Calculations on rhombohedral LiLaS2 in R-3m with RPA@r2SCAN (remark: doubtful: it includes the strain energy of another functional's geometry) yield a ΔHf of -2.1 eV per atom.